crystal  space group  case  theory  remark  result
clean Si(001)-(2×1)  -  reaction H2O(g) → OH* + H* (dissociative adsorption; OH goes to the Si atom and H to the Ge atom) at the two atoms of one dimer (bare Si and bare Ge), in-plane supercell area 2.36 nm²  HSE06-D3(BJ)//r²SCAN+rVV10  r2SCAN+rVV10 missed its lab check on barriers  activation energy from the adsorbed state 0.67 eV; E_TS − E(separated reactants) -0.22 eV; reverse activation energy 1.90 eV
single gas-phase pair of neutral Zn and Ru atoms  -  most stable electronic state found, E = 0 for the dissociated atoms  scalar-relativistic MP2  not checked against measurements  pair potential V(r) at r = 2.2 Å -0.492 eV; pair potential V(r) at r = 2.4 Å -0.593 eV
breaking of the Y-O bond by H3PO4(aq) in yttrium silicate modeled as the cluster Y(OH)2(H2O)-OSi(OH)3  -  3 additional explicit water molecules, 1 M etchant, pathway in which the metal first binds the incoming group  ωB97M-V/SMD//B3LYP-D4  this method missed its lab check; rough, as its top isn't a saddle; the metal has fewer neighbors than in many solids, so may react far more easily than its film; the metal may hold too few waters; ωB97M-V's barriers on metals are below measured ones; forms with a further bridge, which can be much lower, were left out  gas-phase electronic energy component of the Gibbs free energy of activation at 25 °C 204.2 kJ mol⁻¹; continuum solvation contribution to the Gibbs energy of activation at 25 °C -147.8 kJ mol⁻¹; vibrational zero-point term in the activation Gibbs energy at T = 25 °C -3.4 kJ mol⁻¹; thermal enthalpy part of the Gibbs energy barrier at 25 °C -2.7 kJ mol⁻¹; −TΔ‡S (25 °C) 3.6 kJ mol⁻¹
a-Al2O3 with a surface OH coverage of 7.2 per nm²  -  reaction Ru(cymene)(chd) → Ru(cymene)* + chd (Ru(cymene)(chd) = (1,3-cyclohexadiene)(p-cymene)ruthenium), in-plane cell area 1.11 nm²  r²SCAN+rVV10  not checked against measurements; one patch of a glass that a learned potential made; the adsorbed product is no minimum; the slab has a lower form  reaction energy from the separated reactants to the adsorbed products 1.61 eV
W  Im-3m  step along [001] on the (110) surface, unreconstructed, one layer high, from the vicinal (320) surface with terraces 11.2 Å wide  RPBE on rescaled PBEsol geometries  such dipoles came out smaller than the few measured ones  step dipole moment per repeat unit (positive when it reduces the work function) 0.300 D
atomic Cl adsorbed on Si-terminated tetragonal WSi2(112)  -  -  rev-vdW-DF2  -  nearest-neighbour Cl_ads–Si_surf distance 2.10 Å
the gas-phase dissociation SiMe2(iPr) → SiMe2 + iPr  -  -  PBE0-D3(BJ)//ωB97X-D3(BJ)  not checked against measurements  dissociation energy at 0 K 2.44 eV
a free-standing (100) film of 6 cation layers cut from antipolar orthorhombic (Pbca) ZrO2  -  indexed on a 10.1 × 5.3 × 5.1 Å cell, at +1.5% biaxial strain, bare  one-shot HSE06 on r²SCAN+rVV10 orbitals and geometries  not checked against measurements; the k-mesh can miss a band edge  energy from the valence band maximum to the vacuum level (average of both surfaces) 8.14 eV; electron affinity E_vac − E_C (avg. of both sides) 3.00 eV; calculated band gap (counting any surface states) 5.1 eV
short-circuited metal-insulator-metal stack (metal: Ir(111), insulator: wurtzite AlN(0001))  -  8-cation-plane slab, fcc Ir epitaxially strained to the slab, atomically abrupt contacts, no domain walls  PBEsol on r²SCAN+rVV10 geometries  not checked against measurements  out-of-plane electric field E_film (negative if opposed to the polarization P) 1.1 MV/cm
silicon  -  Al–Zn complex (Al_Si–Zn_Si), charge 0, spin 1/2, about Cs symmetry, nucleus: Al with 3 Si at 2.40 to 2.41 Å and 1 Zn at 2.88 Å, part of the defect, 4.02 Å from the atom with the most spin  HSE06  the cell is far too small for this state; the isotropic part lacks core polarization  isotropic hyperfine parameter a for ²⁷Al -6.96 MHz; axial part b of the aluminum-27 hyperfine interaction (A∥ = A_iso + 2b) 2.41 MHz
gaseous Pb(NEt2)4  -  -  PBE0-D3(BJ)  -  total dipole moment 0.30 D; HOMO level -5.54 eV; calculated E_gap (HOMO-LUMO) 4.19 eV; vibrational zero-point energy 1453.5 kJ mol⁻¹; standard absolute molar entropy, 298 K 802 J/(mol K); harmonic frequency of the strongest IR band 2947 cm-1
iridium  Fm-3m  Si randomly substituted for Ir, defect-to-lattice-site ratio 2.9:100  LDA on PBEsol geometries  -  density of states at the Fermi level 0.87 states/(eV atom)
cyclo[CH2CH2CH2CH2CH2CH2CH2CH2] on Si-terminated IrSi(011) (axes b < a < c)  -  -  detailed balance with unit sticking on optB88-vdW//rev-vdW-DF2  the same calculation in rev-vdW-DF2 missed its lab check on binding energies  log10(k_d/s⁻¹) for desorption at 200 °C 8.6; log10(k_d/s⁻¹) for desorption at 300 °C 9.9; log10(k_d/s⁻¹) for desorption at 400 °C 10.8
single gas-phase pair of neutral V and Nb atoms  -  projectile: V, target: Nb at rest, energy: lab frame, scattering: classical, potential: repulsive part, state: lowest found  scalar-relativistic r²SCAN  not checked against measurements  nuclear stopping cross-section ε_n at an incident energy of 155 eV 254 eV Å²; nuclear stopping cross-section ε_n at an incident energy of 464 eV 499 eV Å²; nuclear stopping cross-section ε_n at an incident energy of 1548 eV 940 eV Å²; nuclear stopping cross-section ε_n at an incident energy of 4645 eV 1420 eV Å²
amorphous In-Ga-Zn oxide (In:Ga:Zn = 4:1:1)  -  Ga atom (bonded to 4 O at 1.80 to 1.89 Å), defect-free, quenched sample 1  LAK on r²SCAN geometries  such values missed their lab check; a learned potential made the glass  C_Q (e²qQ/h) of ⁷¹Ga 20.1 MHz
gaseous C2F3Cl⁺  -  doublet, cation of: chlorotrifluoroethylene  ωB97X-D3(BJ)  -  zero-point vibrational energy (ZPVE) 0.576 eV; lowest vibrational frequency in the harmonic approximation 122 cm-1; highest ν_harm 1675 cm-1